monoclinic hafnium dioxide, Sn(Hf)–Cu(i) center; HSE06 hybrid DFT; total magnetisation (charge state +3): 0 μB; total magnetisation (charge state +2): 1 μB; total magnetisation (charge state +1): 0 μB; total magnetisation (charge state -1): 0 μB